Calculations on Fe on Ga's site next to O on N's site in wurtzite GaN (P63mc) (charge 0, spin 2, about Cs symmetry) with PBEsol on HSE06 geometries yield a net spin on all the Fe atoms of 3.44 electrons, a net spin on all the Ga atoms of 0.10 electrons, a net spin on all the N atoms of 0.40 electrons and a net spin on all the O atoms of 0.06 electrons.